formula	symmetry	case	functional	remark	Q (V_Ru mechanism, equilibrium, Ru-rich, from the most stable site) [eV]	Q (V_Al mechanism, equilibrium, Ru-rich, from the most stable site) [eV]	Q (V_Ru mechanism, equilibrium, Al-rich, from the most stable site) [eV]	Q (V_Al mechanism, equilibrium, Al-rich, from the most stable site) [eV]
Ru2Al3	I4/mmm	Ag impurity, chemical potentials bounded by the elemental phases or spontaneous vacancy formation, competing compounds not considered	PBEsol on r2SCAN geometries	the same calculation in r2SCAN missed its lab check; this route is in doubt	5.52	2.91	3.84	6.83